DFT results

compound, symmetry, functional, calculated largest energy gap near the Fermi level [eV], calculated energy gap between occupied and unoccupied states [eV]
NbNaKOF₅, P4/nmm, HSEsol, 6.409, 6.409